Simulation summary

| crystal | case | theory | remark | segregation energy of the interstitial solute to the free surface, referenced to an interstitial site in bulk Cu, most favourable site on either fracture surface (negative favours segregation) [eV] |
|---|---|---|---|---|
| N at the Σ7 (321)[-111] symmetric tilt grain boundary in fcc Cu | one solute atom per 0.96 nm² | r2SCAN | not checked against measurements | -1.08 |